| crystal | symmetry | theory | result |
|---|---|---|---|
| zircon-type LuCrO4 | - | r2SCANh | total magnetic moment per atom 0.17 μB/atom |
| TiS2 | R3m | r2SCAN+rVV10 | exfoliation energy 20.4 meV/Å²; exfoliation energy per unit area without the van der Waals term 4.29 meV/Å² |